Computed values

[r²SCAN+rVV10 with HSE06 band edges] film of gold(001) on monoclinic tungsten trioxide-type tungsten trioxide (010): electron barrier = 0.241 eV
[r²SCAN+rVV10 with HSE06 band edges] VNi3(001) [I4/mmm] contact to boron nitride (110) [F-43m] (remark: this method failed a lab check: a barrier's change between two metals on one substrate): electron barrier = 3.00 eV, hole barrier = 2.80 eV
[r²SCAN with HSE06 band edges] thallium/Ga2AsP(001) stack (remark: this method failed a lab check: a barrier's change between two contacts on one III–V crystal; this method failed a lab check: a barrier's change between two nitrides or other such compounds on Si or Ge): electron barrier = 1.27 eV, hole barrier = 0.536 eV
[r²SCAN+rVV10 with HSE06 band edges] Fm-3m Au(111) on I-42m Zr3GeO8(101) (remark: this method failed a lab check: a barrier's change between two metals on one substrate): electron barrier = 3.04 eV, hole barrier = 2.67 eV
[r²SCAN+rVV10 with HSE06 band edges] palladium(110) [Fm-3m] contact to indium disilicate (110) [C2/m] (remark: this method failed a lab check: a barrier's change between two metals on one substrate): electron barrier = 1.54 eV, hole barrier = 3.24 eV
[r²SCAN+rVV10 with HSE06 band edges] bismuth iridate (110) [Fd-3m] contact to silicon carbide (110) [F-43m] (remark: this method failed a lab check: a barrier's change between two metals on one substrate): electron barrier = 1.04 eV, hole barrier = 1.18 eV
[r²SCAN+rVV10 with HSE06 band edges] ZrW2(111) [Fd-3m] contact to La4Ti3O12(0001) [R-3] (remark: this method failed a lab check: a barrier's change between two metals on one substrate): electron barrier = 0.507 eV, hole barrier = 3.99 eV
[r²SCAN+rVV10 with HSE06 band edges] HfIr3(110) [Pm-3m] contact to cadmium oxide (100) [Fm-3m] (remark: this method failed a lab check: a barrier's change between two metals on one substrate): electron barrier = -1.15 eV, hole barrier = 2.03 eV
[r²SCAN+rVV10 with HSE06 band edges] niobium nitride (100) [Fm-3m] contact to SrN2O6(100) [Pa-3] (remark: this method failed a lab check: a barrier's change between two metals on one substrate): electron barrier = 0.780 eV, hole barrier = 5.00 eV
[r²SCAN with HSE06 band edges] palladium/zinc sulfide (110) stack (remark: this method failed a lab check: a barrier's change between two contacts on one III–V crystal; this method failed a lab check: a barrier's change between two nitrides or other such compounds on Si or Ge): electron barrier = 1.62 eV, hole barrier = 1.74 eV; vs measured: Pd on ZnS: Schottky barrier for electrons 1.87 eV (298 K, vacuum-cleaved surface, photoresponse)
[r²SCAN+rVV10 with HSE06 band edges] single-layer arsenene supported on iridium(100) (remark: the sheet didn't stay whole; this method failed a lab check: a barrier's change between two contacts, against spectra): electron barrier = 0.884 eV, hole barrier = 1.22 eV
[r²SCAN+rVV10 with HSE06 band edges] TiGa3(112) [I4/mmm] contact to neodymium nitride (100) [Fm-3m] (remark: this method failed a lab check: a barrier's change between two metals on one substrate; 4f levels left out): electron barrier = -0.485 eV, hole barrier = 0.980 eV
[r²SCAN+rVV10 with HSE06 band edges] Ti8C5(01-12) [R-3m] contact to InGaAs2(100) [P-4m2] [zincblende (110)] (remark: this method failed a lab check: a barrier's change between two metals on one substrate): electron barrier = -0.221 eV, hole barrier = 0.780 eV
[r²SCAN+rVV10 with HSE06 band edges] TmMg(111) [Pm-3m] contact to cadmium diarsenide (100) [I4_122] (remark: this method failed a lab check: a barrier's change between two metals on one substrate; 4f levels left out): electron barrier = 0.186 eV, hole barrier = 0.723 eV
[r²SCAN+rVV10 with HSE06 band edges] R32 Ni3S2(01-12) on F-43m AlAs(110) (remark: this method failed a lab check: a barrier's change between two metals on one substrate): electron barrier = 1.14 eV, hole barrier = 0.841 eV
[r²SCAN+rVV10 with HSE06 band edges] vanadium(110) [Im-3m] contact to aluminum tetraoxycarbide (010) [Cmc2_1], lattice match 2 (remark: this method failed a lab check: a barrier's change between two metals on one substrate): electron barrier = 1.72 eV, hole barrier = 3.49 eV
[r²SCAN with HSE06 band edges] zinc/zinc telluride (110) stack (remark: this method failed a lab check: a barrier's change between two contacts on one III–V crystal; this method failed a lab check: a barrier's change between two nitrides or other such compounds on Si or Ge): electron barrier = 1.11 eV, hole barrier = 0.848 eV
[r²SCAN+rVV10 with HSE06 band edges] ErMg(110) [Pm-3m] contact to dicalcium germanide (011) [Pnma] (remark: this method failed a lab check: a barrier's change between two metals on one substrate; 4f levels left out): electron barrier = 0.395 eV, hole barrier = 0.299 eV
[r²SCAN+rVV10 with HSE06 band edges] tungsten carbide (10-10) [P-6m2] contact to CaIn2P2(0001) [P6_3/mmc] (remark: this method failed a lab check: a barrier's change between two metals on one substrate): electron barrier = 1.25 eV, hole barrier = -0.108 eV
[r²SCAN+rVV10 with HSE06 band edges] gold(111) [Fm-3m] contact to copper aluminum diselenide (103) [I-42d] (remark: this method failed a lab check: a barrier's change between two metals on one substrate): electron barrier = 1.40 eV, hole barrier = 0.909 eV
[r²SCAN+rVV10 with HSE06 band edges] film of nickel(111) on X1 oxyorthosilicate-type lanthanum oxyorthosilicate (100): electron barrier = 2.74 eV
[r²SCAN+rVV10 with HSE06 band edges] Pd(111) on NaTaO3(001) (orthorhombic perovskite structure): electron barrier = 0.838 eV
[r²SCAN with HSE06 band edges] sodium/silicon(100) stack (remark: this method failed a lab check: a barrier's change between two contacts on one III–V crystal; this method failed a lab check: a barrier's change between two nitrides or other such compounds on Si or Ge): electron barrier = 0.744 eV, hole barrier = 0.375 eV; vs measured: Na on Si: Schottky barrier for electrons 0.43 eV (300 K, n-type)
[r²SCAN+rVV10 with HSE06 band edges] single-layer molybdenum ditelluride supported on lead(100) (remark: this method failed a lab check: a barrier's change between two contacts, against spectra): electron barrier = 0.453 eV, hole barrier = 0.922 eV
[r²SCAN+rVV10 with HSE06 band edges] TiRu(100) [Pm-3m] contact to zirconia(001) [P4_2/nmc], lattice match 4 (remark: this method failed a lab check: a barrier's change between two metals on one substrate): electron barrier = 1.22 eV, hole barrier = 4.47 eV
[r²SCAN+rVV10 with HSE06 band edges] Pm-3m TmAu(110) on F-43m CuBr(110) (remark: this method failed a lab check: a barrier's change between two metals on one substrate; 4f levels left out): electron barrier = 0.881 eV, hole barrier = 1.31 eV
[r²SCAN+rVV10 with HSE06 band edges] iron platinum (001) [P4/mmm] contact to gallium nitride (11-20) [P6_3mc] (remark: this method failed a lab check: a barrier's change between two metals on one substrate): electron barrier = 0.793 eV, hole barrier = 2.41 eV
[r²SCAN+rVV10 with HSE06 band edges] Cu2SnTe3(010) [Imm2] contact to zinc gallate (110) [Fd-3m] (remark: this method failed a lab check: a barrier's change between two metals on one substrate): electron barrier = 0.582 eV, hole barrier = 3.84 eV
[r²SCAN+rVV10 with HSE06 band edges] Ti2AlN(0001) [P6_3/mmc] contact to silicon nitride (10-10) [P31c] (remark: this method failed a lab check: a barrier's change between two metals on one substrate): electron barrier = 3.43 eV, hole barrier = 2.72 eV
[r²SCAN+rVV10 with HSE06 band edges] Fm-3m NbN(100) on P63/mmc BN(0001) (remark: this method failed a lab check: a barrier's change between two metals on one substrate): electron barrier = 1.20 eV, hole barrier = 4.32 eV
[r²SCAN+rVV10 with HSE06 band edges] single-layer palladium diselenide supported on zirconium silicon selenide (remark: this method failed a lab check: a barrier's change between two contacts, against spectra): electron barrier = 1.22 eV, hole barrier = 1.02 eV
[r²SCAN+rVV10 with HSE06 band edges] NbIr3(111) [Pm-3m] contact to MgPSe3(0001) [R-3] (remark: this method failed a lab check: a barrier's change between two metals on one substrate): electron barrier = 1.54 eV, hole barrier = 1.46 eV